vdW-DF3-opt2 run on Au₉Ag₂Sn in P4/mmm, Ag_Au⁰ (site 3 of 4), 24-atom cell, from the pure elements (remark: doubtful: it includes the strain energy of another functional's geometry) finished: defect formation energy = -0.1 eV
optB88-vdW run on Na3Ca2TaO6 in Fddd, (001) surface, 4.9 Å film finished: calculated band gap = 2.0 eV
HSE06 run on TiMnIrZn in F4̄3m finished: calculated band gap = 0.0 eV
r²SCAN+D3(BJ) run on HfPt2S2Se4 in C2/m, sheet, 1 layer finished: electron affinity = 4.6 eV
r2SCAN run on LaCuGa in P-62m finished: volume = 21 Å³ per atom
MS-PBEl run on Ni₃Cu₃Al₂ in P3m1 finished: density of states within about 0.4 eV of the Fermi level = 0.585 states/eV per atom, spin polarisation near the Fermi level = -35.69 %, largest spin moment on one atom = 0.852 μB
r2SCAN run on BaMg2Sb2 in I4/mmm, neutral Ba vacancy, 45-atom cell finished: mean outward shift of the defect site's first shell of neighbours = 0.020 Å, largest shift of a host atom = 0.129 Å
r2SCAN run on rutile (TiO₂), (110) surface, 6.5 Å film finished: surface energy = 0.5 J/m² [measured: TiO2 (rutile, P42/mnm): mean surface energy = 2.2 J/m² (surface enthalpy)]